MgCd2Zn2O5 [P1], P1 order
functional: HSE06
mass per unit volume: 5.625 g/cm3
mean NN distance: 2.019 Å
a-axis length: 5.796 Å
lattice parameter b: 5.822 Å
lattice constant c: 8.998 Å

MgSn$_{2}$Se$_{3}$ [Immm, orthorhombic]
functional: r²SCAN
mass per unit volume: 5.444 g/cm3
mean NN distance: 2.840 Å
a-axis length: 4.104 Å
lattice parameter b: 5.927 Å
lattice constant c: 12.51 Å
⟨d⟩ from the Mg site to its 6 NNs: 2.831 Å

Sn6SiC [P3m1]
functional: r²SCAN
mass per unit volume: 5.516 g/cm3
mean NN distance: 2.524 Å
a-axis length: 4.279 Å
lattice constant c: 14.29 Å
mean first-shell distance at the Sn site: 2.680 Å

Mn$_{4}$CuAgGa$_{2}$ [Pm, monoclinic]
functional: r²SCAN
remark: doubtful: the run may have ended in a false, metastable or unconverged electronic or spin state
mass per unit volume: 8.722 g/cm3
mean NN distance: 2.429 Å
a-axis length: 3.795 Å
lattice parameter b: 3.790 Å
lattice constant c: 7.024 Å
cell angle beta (conventional cell): 90.00 °

MgAl2HfO6 [P-3m1]
functional: r2SCAN+D3(BJ)
mass per unit volume: 5.337 g/cm3
mean NN distance: 1.874 Å
a-axis length: 3.102 Å
lattice constant c: 13.17 Å
⟨d⟩ from the Hf site to its 6 NNs: 2.049 Å

Hg$_{3}$SnSeTe$_{3}$ [R3m, rhombohedral]
functional: r²SCAN
mass per unit volume: 8.788 g/cm3
mean NN distance: 2.992 Å
a-axis length: 4.303 Å
⟨d⟩ from the Hg site to its 6 NNs: 3.044 Å

BaIrPbO$_{6}$ [P312, trigonal]
functional: r²SCAN
mass per unit volume: 7.024 g/cm3
mean NN distance: 2.054 Å
a-axis length: 5.531 Å
lattice constant c: 5.645 Å
⟨d⟩ from the Pb site to its 6 NNs: 2.195 Å

MgPbMo$_{2}$O$_{8}$ [I-4, tetragonal]
functional: HSE06
mass per unit volume: 5.824 g/cm3
mean NN distance: 1.884 Å
a-axis length: 5.242 Å
lattice constant c: 11.44 Å
⟨d⟩ from the Mg site to its 8 NNs: 2.394 Å

Co$_{2}$Pd$_{2}$Cu [I4mm, tetragonal]
functional: GGA-PBEsol
mass per unit volume: 10.61 g/cm3
mean NN distance: 2.495 Å
a-axis length: 2.643 Å
lattice constant c: 17.66 Å
⟨d⟩ from the Cu site to its 12 NNs: 2.584 Å

dicalcium nitride [R-3m, rhombohedral]
functional: rev-vdW-DF2
mass per unit volume: 2.227 g/cm3
mean NN distance: 2.417 Å
a-axis length: 3.580 Å
lattice constant c: 18.98 Å
⟨d⟩ from the Ca site to its 3 NNs: 2.417 Å
expt.: a = 3.638 Å (anti-CdCl2 type)

Sn$_{3}$Si$_{2}$C$_{3}$ [Fmm2, orthorhombic]
functional: GGA-PBEsol
mass per unit volume: 5.551 g/cm3
mean NN distance: 2.053 Å
lattice parameter b: 7.427 Å
⟨d⟩ from the Sn site to its 4 NNs: 2.536 Å

silver dithionate [C2/m, monoclinic]
functional: r2SCAN+D3(BJ)
mass per unit volume: 4.064 g/cm3
mean NN distance: 1.638 Å
a-axis length: 6.781 Å
lattice parameter b: 7.579 Å
lattice constant c: 6.707 Å
cell angle beta (conventional cell): 117.0 °

LaCuPb [P6$_{3}$mc, hexagonal]
functional: GGA-PBEsol
mass per unit volume: 9.288 g/cm3
mean NN distance: 2.872 Å
a-axis length: 4.678 Å
lattice constant c: 7.729 Å
⟨d⟩ from the La site to its 14 NNs: 3.409 Å

MgLaAgGa$_{2}$ [I-4m2, tetragonal]
functional: r²SCAN
mass per unit volume: 6.299 g/cm3
mean NN distance: 2.733 Å
a-axis length: 4.375 Å
lattice constant c: 11.31 Å
⟨d⟩ from the Ga site to its 5 NNs: 2.659 Å

C7H7Cl2CuN7 [P-1], at 3 GPa
functional: r2SCAN+D3(BJ)
mass per unit volume: 2.217 g/cm3
mean NN distance: 1.266 Å
min. Cl–1NN distance: 2.173 Å
(V − V$_{0}$)/V$_{0}$: -14.12 %

NbSiC$_{2}$ [R3m, rhombohedral]
functional: r²SCAN
mass per unit volume: 4.897 g/cm3
mean NN distance: 1.960 Å
a-axis length: 3.201 Å
lattice constant c: 16.62 Å
⟨d⟩ from the Nb site to its 4 NNs: 2.082 Å